At the r2SCAN+D3(BJ) level, the Pd$_{2}$AgSn$_{4}$(10-11) surface (space group R-3m) (slab thickness = 3.7 Å) (remark: doubtful) shows a DOS within ~0.2 eV of E$_{F}$ of 0.679 states/eV per atom.